At the r2SCAN+rVV10 with HSE06 band edges level, cubic C (100) covered by monoclinic ZnV2O6 (201) shows a valence offset (film less substrate) of -0.785 eV and a conduction offset (film less substrate) of -2.51 eV.